Relaxed structures from a DFT study of Ga on Hf's site near the interface of amorphous HfO2 on amorphous InGaZn4O7

They can include metastable forms and reference structures, such as a clean host or a free molecule. Learned potentials proposed many of the starting structures, and made any amorphous part.

A periodic cell (Ga12Hf39In11O157Zn44, charge -1), relaxed in r2SCAN:
263
Lattice="11 0 0 0 11 0 0 0 26.5684" pbc="T T T"
O 2.998 6.408 0.493
O 10.922 7.09 0.603
In 1.475 2.611 0.796
O 6.69 8.974 0.891
O 9.704 9.51 0.936
Zn 2.84 8.378 0.959
Zn 7.295 7.132 1.106
Zn 0.086 10.858 1.056
O 1.869 10.024 1.175
O 6.167 5.55 1.326
Zn 5.871 1.785 1.372
O 1.268 4.549 1.433
In 7.935 10.515 1.54
O 5.123 10.971 1.457
Zn 4.374 6.043 1.825
O 10.841 1.626 2.012
Zn 3.274 0.07 2.06
Zn 10.144 7.925 2.206
O 7.772 1.445 2.287
O 2.596 1.884 2.428
Zn 5.488 9.224 2.481
O 5.403 3.19 2.611
O 4.172 7.882 2.646
O 8.865 4.133 2.691
Zn 6.889 4.364 2.694
Ga 9.264 2.367 2.764
O 8.382 7.278 2.795
Zn 1.452 5.226 3.186
O 3.437 5.498 3.564
O 7.009 9.982 3.566
Zn 0.963 1.874 3.69
In 3.704 3.251 3.702
O 0.079 6.512 3.683
O 10.262 9.177 3.93
O 3.951 10.581 3.932
In 8.993 5.721 4.125
Ga 3.705 7.21 4.349
Zn 5.739 0.277 4.357
O 1.693 3.565 4.406
Zn 8.161 8.692 4.428
O 9.927 1.878 4.503
O 7.033 4.887 4.622
O 2.194 8.359 4.604
Zn 10.114 10.946 4.706
Ga 0.403 7.952 4.794
O 4.946 2.08 5.049
O 1.265 0.329 5.074
Ga 2.733 10.065 5.153
Zn 6.295 3.376 5.477
O 5.04 7.463 5.576
O 8.212 7.212 5.676
Zn 0.956 4.659 5.91
O 9.965 4.949 5.863
Zn 9.501 3.055 6.091
Zn 6.459 6.171 6.06
O 8.874 10.424 6.106
O 5.991 10.868 6.348
O 2.185 6.003 6.475
Ga 1.154 1.349 6.644
O 0.02 7.943 6.582
O 7.715 2.432 6.728
Zn 5.337 9.003 6.732
Zn 4.627 1.279 6.775
Ga 7.652 0.517 6.934
O 0.389 2.974 6.922
O 5.325 4.56 6.889
O 3.354 9.627 6.857
In 9.418 6.57 7.324
O 2.811 1.19 7.436
Zn 10.14 9.572 7.369
Zn 3.645 5.262 7.483
O 0.118 0.262 7.721
Zn 1.825 7.507 7.684
O 7.623 5.515 7.999
O 6.317 8.338 8.325
In 6.562 3.659 8.419
O 5.224 2.018 8.494
Ga 2.654 10.449 8.46
O 7.684 0.266 8.746
Zn 0.636 3.897 8.705
O 10.695 5.6 8.724
O 9.378 8.393 8.764
O 1.472 9.05 8.839
O 2.591 4.123 8.933
O 3.491 6.881 8.882
Zn 3.303 2.339 9.221
Ga 0.239 0.924 9.449
Zn 4.619 8.354 9.447
Zn 5.736 0.554 9.632
In 6.729 6.456 9.619
O 4.194 10.251 9.592
O 10.679 2.599 9.806
In 7.687 9.341 9.809
O 2.036 0.742 9.851
O 5.358 4.876 10.046
In 10.946 8.947 10.324
Zn 8.273 1.345 10.439
O 7.376 3.109 10.405
O 10.097 10.883 10.392
In 3.307 5.494 10.47
Ga 10.28 5.917 10.465
O 8.433 6.117 10.889
O 6.057 8.002 10.851
O 4.092 2.08 11.042
O 0.536 7.111 11.081
O 6.901 10.989 11.101
Zn 5.593 3.341 11.383
O 8.939 8.866 11.506
In 3.334 10.969 11.541
Zn 8.421 4.258 11.639
O 10.425 4.546 11.712
Zn 10.772 2.621 11.773
O 1.59 9.774 11.923
O 2.295 4.591 12.09
O 3.73 6.884 12.107
Zn 2.076 7.938 12.188
O 9.087 1.594 12.311
Zn 9.413 10.622 12.265
Zn 2.757 2.66 12.389
Zn 8.333 7.38 12.567
Ga 5.183 7.941 12.589
O 4.73 9.728 12.581
O 1.038 1.802 12.941
Zn 6.385 10.785 12.96
Zn 0.561 5.448 13.072
O 5.161 4.014 13.177
O 6.572 7.022 13.42
O 3.743 0.918 13.469
O 8.191 4.096 13.559
Zn 3.488 5.112 13.631
Zn 1.061 10.842 13.695
O 6.554 1.619 13.793
O 1.413 7.101 13.793
Ga 8.29 2.27 13.902
O 9.577 6.64 13.894
O 10.229 9.949 13.877
Zn 6.5 5.082 13.996
O 7.208 9.591 14.274
O 2.967 3.189 14.369
Zn 10.768 8.103 14.367
O 10.938 4.246 14.607
Zn 4.093 10.251 14.615
Hf 4.818 2.237 14.692
O 4.547 8.207 14.729
O 2.203 9.694 14.879
Hf 1.144 2.674 14.968
O 9.355 1.516 15.199
Hf 9.298 5.22 15.356
Hf 2.604 7.695 15.448
Hf 8.78 10.329 15.384
O 3.144 5.744 15.452
Hf 6.547 7.851 15.534
O 1.02 0.832 15.57
O 7.302 5.897 15.613
O 4.779 0.689 16.034
O 5.127 3.755 16.066
O 8.498 8.349 16.128
O 8.175 3.722 16.213
O 0.677 7.905 16.182
O 7.541 0.468 16.523
O 10.297 9.978 16.615
O 1.85 3.318 16.756
Hf 1.352 10.281 16.877
O 5.443 6.598 17.016
O 5.914 9.125 17.005
O 9.837 6.018 17.121
Hf 3.429 4.611 17.151
O 2.939 8.789 17.198
Hf 8.734 2.055 17.287
Hf 6.651 4.744 17.409
Hf 10.133 8.037 17.495
Hf 5.877 0.099 17.672
O 2 0.72 18.049
O 10.252 3.485 17.957
Hf 4.528 7.947 18.189
O 10.223 1.017 18.27
O 3.015 6.249 18.306
O 7.325 2.977 18.418
Hf 0.952 2.325 18.488
O 4.962 4.325 18.521
O 0.379 9.4 18.66
O 7.743 5.887 18.784
O 8.774 8.701 18.93
O 7.607 0.439 18.981
O 4.785 9.892 18.973
O 2.47 3.778 19.083
O 5.086 1.498 19.163
Hf 9.678 5.095 19.165
O 0.303 6.852 19.305
Hf 9.429 10.654 19.603
O 5.641 7.421 19.84
Hf 1.886 5.639 20.046
Hf 4.247 3.203 20.073
Hf 7.703 7.597 20.237
Hf 7.331 2.074 20.421
O 8.795 3.695 20.435
O 0.221 4.436 20.366
Hf 1.113 8.754 20.395
O 0.782 1.87 20.452
Hf 4.412 10.991 20.567
O 2.777 7.53 20.695
O 2.465 10.272 20.653
O 9.127 1.217 20.865
O 9.104 6.399 20.947
O 5.939 3.501 21.083
O 10.946 10.335 21.069
O 3.471 4.861 21.233
O 3.418 1.664 21.256
O 8.417 9.538 21.29
O 6.246 0.53 21.368
Hf 10.29 2.841 21.508
Hf 4.698 7.421 21.708
Hf 1.646 0.7 21.916
O 4.818 9.47 21.87
O 6.792 7.926 22.122
O 0.067 8.022 22.107
O 1.315 5.885 22.307
O 5.659 5.904 22.636
Hf 6.743 9.992 22.58
O 7.668 2.501 22.677
Hf 10.039 6.162 22.73
O 1.475 3.083 22.763
O 10.829 1.112 22.935
Hf 9.988 9.885 22.873
Hf 6.432 4.084 23.025
O 10.205 4.114 23.094
Hf 2.733 4.503 23.097
O 1.606 9.735 23.158
O 8.15 5.49 23.526
O 3.685 7.557 23.476
Hf 1.666 7.667 23.519
O 4.511 3.464 23.586
O 8.328 10.857 23.555
O 9.028 8.038 23.668
O 2.321 1.002 23.882
Hf 7.043 7.112 24.147
O 5.683 0.672 24.247
O 6.341 9.028 24.423
Hf 0.472 2.404 24.507
Hf 7.699 1.485 24.591
O 10.998 6.693 24.576
O 2.473 5.767 24.684
O 10.639 9.809 24.839
Hf 4.044 1.875 24.858
Zn 9.098 4.109 24.855
O 7.116 3.538 25
O 9.501 2.121 25.063
O 5.592 6.089 25.242
Hf 1.808 10.396 25.158
Ga 3.951 6.953 25.363
O 1.843 8.358 25.425
O 2.344 3.049 25.452
O 10.977 4.131 25.68
Hf 9.907 8.121 25.679
O 3.651 0.049 25.794
O 8.179 7.134 25.924
Hf 5.531 10.139 25.97
O 0.791 0.971 26.082
O 7.253 0.403 26.294
Zn 5.853 4.41 26.274
Hf 1.108 5.707 26.313
O 4.372 8.512 26.271
O 4.97 2.667 26.43

A periodic cell (Ga12Hf39In11O157Zn44, net moment 1 μB), relaxed in r2SCAN:
263
Lattice="11 0 0 0 11 0 0 0 26.5684" pbc="T T T"
O 3.004 6.449 0.543
O 10.981 7.149 0.591
In 1.425 2.598 0.837
O 6.578 8.904 0.845
O 9.635 9.497 0.936
Zn 0.043 10.841 0.997
Zn 7.286 7.091 1.111
Zn 2.772 8.343 1.134
O 1.861 10.02 1.159
O 6.152 5.527 1.334
Zn 5.851 1.829 1.437
O 5.163 10.992 1.444
O 1.3 4.552 1.468
In 7.873 10.48 1.577
Zn 4.367 5.99 1.874
Zn 3.284 0.086 2.02
O 10.808 1.599 2.011
Zn 10.138 7.923 2.206
O 7.734 1.431 2.306
O 2.578 1.864 2.449
Zn 5.418 9.228 2.505
O 5.355 3.232 2.639
O 8.853 4.118 2.691
Zn 6.879 4.36 2.713
O 4.14 7.85 2.68
Ga 9.237 2.349 2.77
O 8.375 7.271 2.78
Zn 1.432 5.215 3.231
O 6.989 9.944 3.543
O 3.419 5.477 3.6
Zn 0.936 1.853 3.698
In 3.669 3.232 3.744
O 0.063 6.517 3.676
O 10.252 9.172 3.925
O 3.964 10.545 3.893
In 8.984 5.714 4.127
Zn 5.738 0.271 4.361
O 1.663 3.546 4.424
Ga 3.675 7.175 4.404
Zn 8.167 8.693 4.449
O 9.915 1.865 4.506
O 7.034 4.875 4.635
O 2.181 8.358 4.602
Zn 10.115 10.936 4.713
Ga 0.39 7.95 4.797
O 1.269 0.321 5.075
O 4.938 2.055 5.053
Ga 2.741 10.062 5.135
Zn 6.284 3.361 5.481
O 5.037 7.446 5.592
O 8.21 7.202 5.672
Zn 0.951 4.656 5.936
O 9.964 4.945 5.863
Zn 9.496 3.052 6.096
Zn 6.458 6.155 6.076
O 8.861 10.396 6.092
O 5.998 10.854 6.335
O 2.201 6.01 6.448
Ga 1.149 1.346 6.644
O 0.014 7.932 6.584
O 7.712 2.42 6.725
Zn 5.34 8.993 6.736
Zn 4.627 1.254 6.785
O 3.369 9.645 6.84
Ga 7.656 0.505 6.932
O 0.382 2.969 6.931
O 5.314 4.538 6.887
In 9.411 6.563 7.327
O 2.805 1.191 7.437
Zn 10.139 9.564 7.37
Zn 3.642 5.255 7.49
O 0.094 0.268 7.711
Zn 1.819 7.496 7.685
O 7.608 5.511 7.987
O 6.316 8.33 8.328
In 6.556 3.648 8.418
O 5.22 2.006 8.497
Ga 2.657 10.447 8.452
O 7.683 0.256 8.743
Zn 0.629 3.888 8.716
O 10.693 5.594 8.723
O 9.375 8.386 8.764
O 1.466 9.053 8.821
O 2.584 4.122 8.932
O 3.481 6.876 8.883
Zn 3.296 2.336 9.219
Ga 0.233 0.919 9.443
Zn 4.615 8.347 9.445
Zn 5.737 0.546 9.638
In 6.724 6.45 9.617
O 4.191 10.244 9.589
O 2.028 0.735 9.845
O 10.677 2.592 9.819
In 7.688 9.336 9.809
O 5.351 4.871 10.043
In 10.946 8.945 10.318
Zn 8.276 1.34 10.433
O 7.373 3.103 10.404
O 10.093 10.878 10.389
In 3.301 5.487 10.473
Ga 10.282 5.914 10.466
O 8.431 6.112 10.882
O 6.054 7.999 10.851
O 4.08 2.077 11.04
O 0.544 7.109 11.068
O 6.903 10.985 11.102
Zn 5.586 3.331 11.374
O 8.94 8.866 11.508
In 3.329 10.968 11.534
Zn 8.422 4.252 11.633
O 10.425 4.545 11.718
Zn 10.781 2.619 11.782
O 1.584 9.776 11.924
O 2.294 4.582 12.099
O 3.727 6.879 12.113
Zn 2.074 7.939 12.175
O 9.092 1.591 12.306
Zn 9.418 10.618 12.265
Zn 2.76 2.653 12.41
Zn 8.318 7.378 12.552
Ga 5.179 7.944 12.583
O 4.724 9.734 12.586
O 1.03 1.81 12.981
Zn 6.389 10.78 12.96
Zn 0.572 5.441 13.071
O 5.154 4.005 13.17
O 6.565 7.024 13.42
O 3.736 0.935 13.465
O 8.191 4.096 13.56
Zn 3.493 5.115 13.628
Zn 1.056 10.858 13.703
O 6.557 1.614 13.797
O 1.408 7.107 13.784
Ga 8.292 2.266 13.885
O 9.575 6.654 13.871
O 10.226 9.963 13.892
Zn 6.493 5.082 13.976
Zn 10.764 8.111 14.347
O 7.189 9.59 14.295
O 2.967 3.199 14.402
O 10.95 4.258 14.631
Zn 4.094 10.263 14.611
Hf 4.822 2.237 14.693
O 4.544 8.213 14.731
O 2.2 9.721 14.883
Hf 1.153 2.685 14.999
O 9.352 1.525 15.197
Hf 9.294 5.245 15.33
Hf 2.604 7.712 15.423
Hf 8.773 10.31 15.398
O 3.133 5.754 15.452
Hf 6.536 7.846 15.537
O 1.009 0.851 15.625
O 7.28 5.887 15.607
O 4.783 0.688 16.033
O 5.128 3.769 16.051
O 8.498 8.331 16.118
O 8.217 3.746 16.23
O 0.675 7.93 16.167
O 7.556 0.466 16.544
O 10.28 9.978 16.655
O 1.864 3.305 16.817
Hf 1.339 10.265 16.884
O 5.412 6.574 17.025
O 5.908 9.105 17.028
Hf 3.409 4.639 17.142
O 9.826 6.006 17.105
Hf 8.761 2.059 17.241
O 2.932 8.774 17.188
Hf 6.631 4.721 17.378
Hf 10.143 8.001 17.494
Hf 5.869 0.074 17.677
O 1.982 0.672 18.115
O 10.281 3.501 18.074
Hf 4.5 7.93 18.199
O 10.197 1.016 18.298
O 7.281 2.885 18.345
O 2.999 6.238 18.336
Hf 0.942 2.287 18.523
O 4.922 4.282 18.508
O 0.392 9.352 18.679
O 7.721 5.843 18.759
O 8.78 8.663 18.917
O 7.536 0.306 19.005
O 4.739 9.892 18.984
O 5.12 1.498 19.214
O 2.349 3.802 19.217
Hf 9.622 5.11 19.185
O 0.262 6.767 19.26
Hf 9.391 10.603 19.592
O 5.636 7.402 19.84
Hf 4.222 3.233 20.091
Hf 1.849 5.668 20.093
Hf 7.25 2.008 20.322
Hf 7.682 7.626 20.25
O 8.683 3.655 20.397
Hf 1.122 8.812 20.432
O 0.665 1.99 20.524
Hf 4.405 10.985 20.59
O 10.986 4.662 20.748
O 2.762 7.56 20.668
O 2.443 10.318 20.696
O 9.025 1.145 20.84
O 9.022 6.393 20.951
O 5.931 3.433 21.113
O 10.909 10.354 21.089
O 3.383 1.685 21.217
O 3.581 4.976 21.211
O 8.393 9.501 21.279
O 6.217 0.539 21.435
Hf 10.056 2.767 21.576
Hf 4.713 7.372 21.705
Hf 1.617 0.777 21.91
O 4.817 9.437 21.867
O 6.773 7.913 22.135
O 0.036 7.961 22.079
O 1.434 5.917 22.331
Hf 10.226 5.935 22.509
Hf 6.756 9.979 22.601
O 7.889 2.547 22.679
O 5.727 5.877 22.702
O 1.706 3.155 22.883
Hf 10.008 9.848 22.925
O 10.844 1.167 22.974
Hf 6.553 4.07 22.985
Hf 2.922 4.592 23.12
O 1.519 9.722 23.138
O 10.317 3.973 23.222
O 3.668 7.445 23.439
O 8.278 5.505 23.477
Hf 1.641 7.671 23.519
O 8.362 10.894 23.533
O 4.623 3.47 23.621
O 8.938 8.222 23.773
O 2.371 0.97 23.861
Hf 7.082 7.091 24.133
O 5.742 0.705 24.279
O 6.293 9.014 24.432
Hf 0.521 2.486 24.506
O 0.012 6.732 24.534
Hf 7.788 1.507 24.61
O 2.477 5.728 24.755
Hf 4.059 1.917 24.876
Zn 9.129 4.168 24.915
O 10.738 9.75 24.902
O 7.158 3.577 24.977
O 9.542 2.143 25.142
Hf 1.832 10.426 25.139
O 5.567 6.188 25.301
Ga 3.89 6.978 25.386
O 2.151 8.385 25.399
O 2.382 2.997 25.55
Hf 9.854 8.096 25.676
O 3.698 0.044 25.779
O 10.993 4.145 25.755
O 8.182 7.02 25.939
Hf 5.603 10.251 25.921
O 0.804 0.968 26.075
Zn 5.867 4.446 26.237
O 7.34 0.35 26.282
O 5.051 2.665 26.427
Hf 1.121 5.701 26.359
O 4.386 8.569 26.383

A periodic cell (Ga12Hf39In11O157Zn44, net moment 1 μB), relaxed in r2SCAN:
263
Lattice="11 0 0 0 11 0 0 0 26.5684" pbc="T T T"
O 3.023 6.431 0.524
O 10.918 7.066 0.595
In 1.411 2.616 0.821
O 6.668 8.959 0.9
O 9.708 9.486 0.946
Zn 2.859 8.384 1.003
Zn 0.065 10.856 1.024
Zn 7.316 7.133 1.105
O 1.881 10.044 1.099
O 6.173 5.562 1.326
Zn 5.912 1.778 1.399
O 5.134 10.988 1.44
O 1.315 4.568 1.459
In 7.946 10.476 1.566
Zn 4.381 6.031 1.862
Zn 3.273 0.09 2.035
O 10.811 1.614 2.008
Zn 10.145 7.908 2.203
O 7.751 1.429 2.287
O 2.569 1.876 2.436
O 5.332 3.232 2.516
Zn 5.476 9.228 2.496
O 8.837 4.123 2.686
Zn 6.861 4.357 2.702
O 4.16 7.885 2.658
Ga 9.241 2.36 2.77
O 8.38 7.277 2.796
Zn 1.45 5.236 3.218
O 3.441 5.497 3.588
O 7.006 9.973 3.567
Zn 0.944 1.872 3.697
In 3.682 3.246 3.701
O 0.068 6.52 3.679
O 10.251 9.179 3.933
O 3.947 10.58 3.907
In 8.978 5.717 4.123
Zn 5.736 0.27 4.359
O 1.679 3.564 4.413
Ga 3.691 7.211 4.371
Zn 8.167 8.695 4.446
O 9.914 1.876 4.501
O 7.009 4.887 4.611
O 2.183 8.367 4.597
Zn 10.111 10.944 4.714
Ga 0.392 7.956 4.796
O 4.957 2.09 5.016
O 1.259 0.332 5.071
Ga 2.73 10.072 5.14
Zn 6.297 3.381 5.501
O 5.036 7.472 5.58
O 8.2 7.203 5.676
Zn 0.948 4.662 5.921
O 9.956 4.949 5.858
Zn 9.497 3.056 6.096
Zn 6.447 6.175 6.062
O 8.86 10.416 6.101
O 5.983 10.88 6.341
O 2.183 6.011 6.463
Ga 1.149 1.354 6.641
O 0.009 7.941 6.584
O 7.711 2.434 6.727
Zn 5.331 9.013 6.734
Zn 4.622 1.296 6.758
O 3.355 9.643 6.843
Ga 7.647 0.519 6.931
O 0.38 2.977 6.925
O 5.319 4.563 6.89
In 9.409 6.569 7.324
O 2.809 1.202 7.425
Zn 10.134 9.572 7.367
Zn 3.637 5.266 7.483
O 0.107 0.268 7.711
Zn 1.813 7.503 7.686
O 7.615 5.515 7.999
O 6.312 8.343 8.324
In 6.554 3.664 8.426
Ga 2.652 10.454 8.447
O 5.218 2.023 8.484
O 7.678 0.27 8.742
Zn 0.63 3.899 8.708
O 10.691 5.603 8.724
O 9.37 8.394 8.762
O 1.468 9.055 8.829
O 2.585 4.128 8.929
O 3.482 6.882 8.883
Zn 3.296 2.342 9.212
Ga 0.232 0.927 9.44
Zn 4.61 8.355 9.439
Zn 5.731 0.556 9.62
In 6.723 6.461 9.616
O 4.189 10.252 9.584
O 2.029 0.742 9.838
O 10.68 2.601 9.813
In 7.682 9.346 9.804
O 5.352 4.88 10.046
In 10.94 8.95 10.313
Zn 8.267 1.347 10.431
O 7.37 3.111 10.408
O 10.092 10.884 10.383
In 3.3 5.491 10.469
Ga 10.276 5.92 10.466
O 6.048 8.007 10.849
O 8.427 6.121 10.886
O 4.078 2.082 11.034
O 0.534 7.116 11.073
O 6.891 10.992 11.095
Zn 5.582 3.335 11.373
O 8.931 8.874 11.505
In 3.329 10.972 11.526
Zn 8.417 4.262 11.635
O 10.421 4.551 11.718
Zn 10.778 2.626 11.775
O 1.584 9.783 11.924
O 2.29 4.584 12.095
O 3.721 6.88 12.113
Zn 2.07 7.944 12.173
O 9.089 1.597 12.299
Zn 9.418 10.626 12.256
Zn 2.756 2.656 12.405
Zn 8.313 7.386 12.553
Ga 5.174 7.945 12.578
O 4.716 9.733 12.587
Zn 6.383 10.78 12.95
O 1.025 1.815 12.976
Zn 0.57 5.444 13.068
O 5.15 4.005 13.168
O 6.556 7.022 13.417
O 3.728 0.938 13.457
O 8.189 4.101 13.562
Zn 3.491 5.12 13.62
Zn 1.056 10.86 13.697
O 6.554 1.614 13.789
O 1.403 7.11 13.783
Ga 8.287 2.27 13.877
O 9.566 6.66 13.876
O 10.222 9.968 13.883
Zn 6.49 5.081 13.977
Zn 10.761 8.117 14.338
O 7.179 9.586 14.284
O 2.963 3.201 14.401
O 10.947 4.265 14.633
Zn 4.088 10.262 14.603
Hf 4.818 2.236 14.684
O 4.535 8.21 14.732
O 2.195 9.721 14.883
Hf 1.147 2.687 14.992
O 9.345 1.528 15.189
Hf 9.295 5.253 15.338
O 3.129 5.754 15.444
Hf 2.596 7.711 15.424
Hf 8.761 10.315 15.38
Hf 6.524 7.842 15.532
O 1.004 0.853 15.619
O 7.278 5.888 15.609
O 4.776 0.684 16.022
O 5.129 3.767 16.043
O 8.487 8.337 16.113
O 8.219 3.752 16.232
O 0.664 7.936 16.163
O 7.546 0.467 16.529
O 10.266 9.988 16.635
O 1.855 3.304 16.814
Hf 1.328 10.266 16.878
O 5.407 6.568 17.024
O 5.897 9.1 17.02
Hf 3.406 4.63 17.128
O 9.828 6.014 17.12
Hf 8.756 2.054 17.23
O 2.917 8.767 17.195
Hf 6.626 4.718 17.377
Hf 10.121 8.017 17.477
Hf 5.862 0.067 17.664
O 1.975 0.671 18.11
O 10.275 3.503 18.071
Hf 4.489 7.92 18.2
O 10.186 1.018 18.297
O 7.271 2.873 18.332
O 2.993 6.223 18.324
Hf 0.934 2.284 18.52
O 4.915 4.27 18.502
O 0.353 9.375 18.668
O 7.713 5.831 18.767
O 8.769 8.65 18.917
O 7.535 0.295 18.99
O 4.731 9.884 18.97
O 5.109 1.488 19.199
O 2.348 3.784 19.214
Hf 9.613 5.099 19.193
O 0.29 6.809 19.301
Hf 9.391 10.589 19.587
O 5.636 7.408 19.84
Hf 4.212 3.214 20.078
Hf 1.857 5.652 20.093
Hf 7.244 1.991 20.299
Hf 7.678 7.615 20.259
O 8.676 3.639 20.387
Hf 1.106 8.761 20.398
O 0.664 1.976 20.523
O 2.779 7.546 20.646
Hf 4.39 10.971 20.574
O 10.992 4.647 20.725
O 2.436 10.278 20.684
O 9.013 1.131 20.841
O 9.009 6.373 20.978
O 5.93 3.417 21.096
O 10.915 10.333 21.082
O 3.366 1.662 21.21
O 3.59 4.965 21.192
O 8.382 9.495 21.269
O 6.205 0.537 21.416
Hf 10.053 2.75 21.567
Hf 4.705 7.375 21.7
Hf 1.601 0.726 21.892
O 4.808 9.438 21.862
O 0.063 7.949 22.064
O 6.768 7.914 22.136
O 1.447 5.899 22.319
Hf 10.258 5.932 22.519
O 5.729 5.862 22.649
Hf 6.729 9.982 22.601
O 7.888 2.55 22.702
O 1.75 3.166 22.917
Hf 9.992 9.818 22.905
O 10.844 1.179 22.959
Hf 6.53 4.052 22.96
Hf 2.956 4.607 23.114
O 10.348 3.96 23.201
O 1.524 9.713 23.17
O 8.267 5.417 23.542
O 3.676 7.486 23.458
Hf 1.65 7.671 23.531
O 8.354 10.873 23.517
O 4.638 3.443 23.598
O 8.989 8.142 23.709
O 2.353 0.95 23.849
Hf 7.125 7.094 24.121
O 5.739 0.646 24.236
O 6.343 8.993 24.43
Hf 0.567 2.463 24.49
O 10.987 6.642 24.49
Hf 7.76 1.433 24.627
O 2.527 5.736 24.745
Hf 4.044 1.836 24.786
Zn 9.153 4.112 24.86
O 10.633 9.819 24.871
O 7.13 3.508 25.014
O 9.521 2.179 25.124
O 5.627 6.119 25.242
Hf 1.806 10.388 25.191
Ga 3.977 6.957 25.383
O 1.8 8.332 25.434
O 2.469 2.94 25.579
Hf 9.928 8.086 25.646
O 0.073 4.099 25.741
O 3.684 0.064 25.777
O 8.204 7.096 25.927
Hf 5.555 10.123 25.968
O 0.781 0.971 26.056
O 4.34 8.541 26.249
O 7.322 0.342 26.287
O 5.199 2.658 26.342
Zn 5.907 4.475 26.262
Hf 1.15 5.721 26.348
